* Nb transport along the coincidence interface of Ru(0001) with TiN(111), Ti-terminated, periodic interface cell with 16:13 surface cells, 13.9° between the lattices, TiN strain 0.3% × 0.3%: RPBE (remark: the same calculation in r2SCAN missed its lab check; an idealized interface) ΔE_sub of Nb relative to the most stable Nb state there 0.00 eV, ΔE(Nb_Ru–V_Ru) vs. the lowest-energy Nb configuration there 1.50 eV